| compound | system | theory | remark | potential energy with respect to the substrate at rest and the projectile at infinite separation [eV] |
|---|---|---|---|---|
| clean W(100) surface | one impact of a neutral 25 eV He atom, incident along the normal, on a line that passes 0.81 Å from W at the top and 1.67 Å from W 1.5 Å below the top, slab at 0 K, at the moment of the greatest force on the projectile | r²SCAN | not checked against measurements; one trajectory, not a mean | 21.65 |
| clean Pt(111) surface | one impact of a neutral 14.3 eV Xe atom, snapshot at maximum force on the projectile, 45° off normal, 0 K slab, initial line of flight 1.09 and 1.00 Å from two outermost-layer Pt atoms | r²SCAN | not checked against measurements; one trajectory, not a mean | 6.16 |
| (100)-oriented Si slab with a 2×1 reconstruction and every dimer atom singly terminated by Br | one impact of a neutral 15 eV Ar atom, incident along the normal, on a line that passes 0.93 Å from Br 2.1 Å above the top and 0.70 Å from Si at the top, slab at 0 K, at the moment of the greatest force on the projectile | PBEsol on r2SCAN geometries | not checked against measurements; one trajectory, not a mean | 7.82 |
| bare Ru(0001) | one impact of a neutral 25 eV Ar atom, incident along the normal, aimed at a point 0.1 Å from the highest Ru atom, on a line that passes 0.10 Å from Ru at the top and 1.48 Å from Ru 2.0 Å below the top, slab at 0 K, at the moment of the greatest force on the projectile | r²SCAN | not checked against measurements; one trajectory, not a mean | 18.84 |
| fluorinated monoclinic HfO2(-111), with 18.3 F per nm² | one impact of a neutral 5 eV Cl atom, incident along the normal, on a line that passes 1.14 Å from F 1.0 Å above the top and 1.30 Å from Hf 0.5 Å below the top, slab at 0 K, at the moment of the greatest force on the projectile | r²SCAN | not checked against measurements; one trajectory, not a mean | 1.43 |
| clean Cu(111) surface | one impact of a neutral 5 eV O atom, perpendicular incidence, nominal impact point 0.1 Å from the topmost Cu, incidence axis 0.10 Å from Cu in the top layer and 1.36 Å from Cu 2.1 Å below that layer, Ts = 0 K, evaluated at the projectile's force maximum | RPBE on r2SCAN geometries | not checked against measurements; one trajectory, not a mean | 4.26 |
| rearranged form of amorphous SiO2 with F | one impact of a neutral 25 eV Ar atom, incident along the normal, on a line that passes 0.81 Å from F at the top and 1.47 Å from Si 1.3 Å below the top, slab at 0 K, at the moment of the greatest force on the projectile | r²SCAN | not checked against measurements; one trajectory, not a mean; a learned potential made the glass | 8.11 |
| amorphous Si3N4 with NH2 and NH (rearranged configuration) | one impact of a neutral 25 eV Ar atom, incident along the normal, on a line that passes 1.12 Å from N 4.2 Å below the top and 0.41 Å from Si 5.2 Å below the top, slab at 0 K, at the moment of the greatest force on the projectile | RPBE on r2SCAN geometries | not checked against measurements; one trajectory, not a mean; a learned potential made the glass | 9.05 |